Computed values

The band of the antisymmetric deformation of CH3 bonded to C (2 modes per cell) at the reacting site after the step O-H* + ZnEt2 → O-ZnEt* + C2H6 on amorphous InGaZnO4 with 6.9 OH per nm² (1.2 nm² cell) was studied in rev-vdW-DF2 (remark: not checked against measurements; one small patch, and a learned potential made the glass; the product may have lower forms), where its absolute IR intensity A per cell (E-field perpendicular to the surface) equals 1.2 km/mol.
Within r2SCAN, an In atom (bonded to 4 O and 1 H; to 5 O without the defect; 1.91 Å from the defect) at an O vacancy holding one H (charge +1; as H on metal; the missing O was bonded to 1 In and 3 Zn; nearest metals In at 2.0 Å, Zn at 2.1 Å, Zn at 2.3 Å, Zn at 3.1 Å and Zn at 3.2 Å) in amorphous ternary oxide containing indium and zinc in a mole ratio of 1 to 5 (remark: such values missed their lab check, which had only other elements; a learned potential made the glass) is found to have a ¹¹⁵In NMR quadrupolar coupling parameter C_Q of -190 MHz and an asymmetry parameter η of the electric field gradient tensor of 0.85.